When BaPb3O4 [P-62c] is calculated with DFT-PBEsol, the mean atomic volume is 20.3 Å3/atom.
We ran DFT-PBEsol on Ag2ZnSnS2Te2 [Fmm2] and found that its mean atomic volume is 26.3 Å3/atom.
We ran hybrid DFT (HSE06) on BaAl2Zr2O8 [P-3] and found that its theoretical minimum direct band gap is 6.057 eV.
When MgZrAu [P-62m] (constrained to the MgZrPd lattice) is calculated with MS0, the theoretical bandgap energy is 0.00 eV.
When Pb2ZrSnO6 [Pmm2] (+2% biaxial strain in the (001) plane) is calculated with DFT (r2SCAN), the mean atomic volume is 14.5 Å3/atom.
When ScPtNiGe2 [I-4m2] is calculated with OFR2, the electronic density of states near the Fermi level (within about 0.2 eV) is 0.764 states/eV per atom.
When KMg4PAs2 [P4/mmm] is calculated with DFT-PBEsol (remark: without LO-TO splitting), the highest phonon wavenumber at q = 0 (without LO–TO splitting) is 320 cm-1.
We ran DFT-PBEsol on C4H12Cl2CoN20 [P4nc] (at 4 GPa) and found that its electron band mass is 1.13 m₀.
When ScRhGeAl4 [P4/mmm] is calculated with DFT-PBEsol, the electronic density of states near the Fermi level (within about 0.2 eV) is 0.341 states/eV per atom, the arithmetic mean of the Voigt and Reuss shear moduli is 54.11 GPa, the Young's modulus E in the Hill approximation is 138.8 GPa, the elastic stiffness constant C11 is 200.4 GPa, the elastic stiffness constant C12 is 50.00 GPa and the elastic stiffness constant C13 is 64.15 GPa.
We ran r²SCAN+rVV10 on LaPdCuZn [R3m] and found that its formation energy per atom is -0.49 eV atom⁻¹.
When HfBi [P213] is calculated with hybrid DFT (HSE06), the theoretical bandgap energy is 0.00 eV.
When Sr5LaN4 [C2/m] is calculated with PET-MAD-S 1.6 (machine-learned potential), the formation energy per atom is -0.85 eV atom⁻¹.
We ran DFT-PBEsol on Ca2Au2Cu3 [C2/m] (+1.2% axial strain in the [001] direction) and found that its mean atomic volume is 18.5 Å3/atom.
We ran DFT-PBEsol on trirutile-type MgBi2O6 (+1.5% axial strain in the [110] direction) and found that its mean atomic volume is 13.0 Å3/atom.
We ran DFT (r2SCAN) on HfSnPt2S8 [C2/m] and found that its theoretical bandgap energy is 0.78 eV.
When LaFeSnN [P4/nmm] ((100)-layered antiferromagnetic order) is calculated with DFT-PBEsol, the theoretical bandgap energy is 0.00 eV.